DFT results

gas-phase reaction SiH(CH3)3 + HBr → SiBr(CH3)3 + H2 by transition-state theory with Eckart tunneling on PBE0-D3(BJ)//ωB97X-D3(BJ) (remark: the same calculation in ωB97M-V missed its lab check on rates) -> log10 of the high-pressure-limit rate constant (cm³ molecule⁻¹ s⁻¹) at 100 °C -27.9, log10 of the high-pressure-limit rate constant (cm³ molecule⁻¹ s⁻¹) at 200 °C -24.7, log10 of the high-pressure-limit rate constant (cm³ molecule⁻¹ s⁻¹) at 300 °C -22.6, log10 of the high-pressure-limit rate constant (cm³ molecule⁻¹ s⁻¹) at 400 °C -21.1
gas-phase abstraction Rh(MeCp)(chd) + H → Rh(cyclo[CH2CHCHCHCHCH])(MeCp) + H2, chd: 1,3-cyclohexadiene by transition-state theory with Eckart tunneling on ωB97M-V//ωB97X-D3(BJ) (remark: not checked against measurements) -> log10 of the high-pressure-limit rate constant (cm³ molecule⁻¹ s⁻¹) at 100 °C -12.6, log10 of the high-pressure-limit rate constant (cm³ molecule⁻¹ s⁻¹) at 200 °C -12.2, log10 of the high-pressure-limit rate constant (cm³ molecule⁻¹ s⁻¹) at 300 °C -12.0, log10 of the high-pressure-limit rate constant (cm³ molecule⁻¹ s⁻¹) at 400 °C -11.7
gas-phase ligand exchange between MoI4 and Zn(C2H5)2 to form Mo(C2H5)I3 and Zn(C2H5)I by transition-state theory with Eckart tunneling on r2SCAN-D4//ωB97X-D3(BJ) (remark: not checked against measurements; overstated, as the saddle lies below the reactants) -> log10 of the high-pressure-limit rate constant (cm³ molecule⁻¹ s⁻¹) at 100 °C -15.7, log10 of the high-pressure-limit rate constant (cm³ molecule⁻¹ s⁻¹) at 200 °C -15.7, log10 of the high-pressure-limit rate constant (cm³ molecule⁻¹ s⁻¹) at 300 °C -15.7, log10 of the high-pressure-limit rate constant (cm³ molecule⁻¹ s⁻¹) at 400 °C -15.7
gas-phase ligand exchange between RhF6 and BCl3 to form RhClF5 and BCl2F by transition-state theory with Eckart tunneling on PBE0-D3(BJ)//ωB97X-D3(BJ) (remark: not checked against measurements; in ωB97M-V at 300 °C it's limited by collisions, so only an upper bound; overstated, as the saddle lies below the reactants; the pair may be trapped as a complex) -> log10 of the high-pressure-limit rate constant (cm³ molecule⁻¹ s⁻¹) at 100 °C -9.6, log10 of the high-pressure-limit rate constant (cm³ molecule⁻¹ s⁻¹) at 200 °C -9.6, log10 of the high-pressure-limit rate constant (cm³ molecule⁻¹ s⁻¹) at 300 °C -9.6, log10 of the high-pressure-limit rate constant (cm³ molecule⁻¹ s⁻¹) at 400 °C -9.7